W3MoSe8 in Pmm2, at 6 GPa by GFN1-xTB (tight binding) => hole effective mass (harmonic mean over directions) 0.408 m_e
monoclinic O8Si3Zr in No. 12 by PBE => effective mass of electrons 0.99 m_e